DFT results

crystal; symmetry; theory; result
rhombohedral Hf5P2Te4; #166; r2SCAN+rVV10; formation energy from the elements -1.09 eV atom⁻¹
orthorhombic sodium cadmium bromide Na2CdBr4; #65; r2SCAN+rVV10; "shear elastic modulus 11.3 GPa; Young's modulus (Y) 28.0 GPa; Poisson's coefficient ν 0.24; ρ 4.01 g cm⁻³; inverse volume compressibility 17.8 GPa; universal anisotropy factor A_U 0.35"